Task: estimate the HSE06@PBE result for the (100) surface of BaTa2O6 (space group Pbam) (12.2 Å film).
Answer: CBM depth below vacuum 2.5 eV